Computed values

| Compound | Symmetry | Case | Theory | Remark | Result |
|---|---|---|---|---|---|
| hexagonal MoRu4Co intermetallic | P-6m2 | (11-20) surface plane, t_film = 4.0 Å | PET-OMat-S (machine-learned potential) | - | specific surface energy 2.73 J/m2 |
| W2Mo3AlN6 | P3m1 | neutral W-on-Al antisite, 48-atom cell, from the pure elements | r²SCAN | doubtful | E_form 2.65 eV |
| tetragonal Fe2ZnAl intermetallic | I-4m2 | - | PET-OMat-S (machine-learned potential) | without LO-TO splitting | highest Γ-point phonon frequency 312 1/cm |
| tetragonal Ti2CO | I4_1/amd | - | MACE-MPA-0 (machine-learned potential) | - | elastic modulus C44 129.2 GPa; νH 0.224; isotropic aggregate VP 9.055 km s⁻¹; vt (polycrystal) 5.399 km s⁻¹; θD from elastic constants 823.3 K |